DFT results

Q: What does r2SCAN on HSE06 geometries give for B on Si's site next to Ga on Si's site in diamond cubic Si (Fd-3m) (charge -1, spin 1/2, about C3v symmetry, nucleus: Si with 1 B at 2.05 Å and 3 Si at 2.39 to 2.40 Å, 2.05 Å from the atom with the most spin, mean of 3 alike) (remark: probably depends on the cell's size)?
A: The spin density integrated over the atom's Voronoi cell is 0.011 electrons.